Calculated properties

Within DFT (PBEsol), a neutral missing yttrium atom (V<sub>Y</sub>) (next to 4 Ca and 8 Y) in tetragonal Y<sub>2</sub>MgCa [P4mm] (calculated in a cell of 32 atoms) is found to have a DOS within ~0.4 eV of E<sub>F</sub> of 1.302 states/eV per atom.